[r2SCAN] rhombohedral K4Ca(CN2)3 [R-3m, rhombohedral]: volume = 16.5 A^3/atom
[HSE06] HfTiO4 [Cmmm]: calculated energy band gap = 3.80 eV [expt.: HfTiO4 (orthorhombic, Pbcn): optical gap 3.42 eV (nanostructure, nanocrystalline sputtered film, allowed indirect transition, optical transmission)]
[r2SCAN] trigonal Ti2Ge2N5 [P-3m1, trigonal]: formation energy from the elements = -0.92 eV/atom
[r2SCAN+U] tetragonal K2FeGeO4 [I-4, tetragonal]: wavenumber of the strongest IR band = 702 cm-1, maximum IR mode intensity = 1288 km/mol per formula unit, volume-normalised total infrared band strength = 32.83 km/mol per Å³, relative contribution of the strongest band to the total infrared intensity = 32 %, highest zone-centre vibrational wavenumber excluding the longitudinal-optical (LO) shift = 764 cm-1